Q: What does PBEsol give for a (11-20)-oriented surface of Pt3Cu4Al (No. 160) (film thickness 4.1 Å)?
A: The surface energy γ is 1.93 J/m^2.

Q: What does LDA give for a (010)-oriented surface of IrPTe (No. 31) (film thickness 14.7 Å) (remark: doubtful: it includes the strain energy of another functional's geometry)?
A: The surface energy γ is 1.64 J/m^2.